DFT results

LAK on r2SCAN geometries predicts that a Ga atom (bonded to 4 O; 3.82 Å from the defect) at an O vacancy (charge +2; the missing O was bonded to 3 In and 1 Ga; nearest metals In at 2.2 Å, Ga at 2.4 Å, In at 2.4 Å, In at 2.6 Å and Ga at 3.4 Å) in amorphous InGaZnO4 (remark: such values missed their lab check; a learned potential made the glass) has a NQCC C_Q for Ga-71 of -23.9 MHz.

HSE06 on r2SCAN geometries predicts that a Ga atom (bonded to 4 O; 3.60 Å from the defect) at an O vacancy holding one H (charge -1; as H on metal; the missing O was bonded to 3 Ga; nearest metals Ga at 1.7 Å, Ga at 1.9 Å, Ga at 2.2 Å, Ga at 2.7 Å and Ga at 3.2 Å) in a-Ga2O3 (remark: such values missed their lab check; a learned potential made the glass; metals trap two of the electrons, and in HSE06 such forms are almost never as stable as charge +1) has a NQCC C_Q for Ga-71 of 4.2 MHz.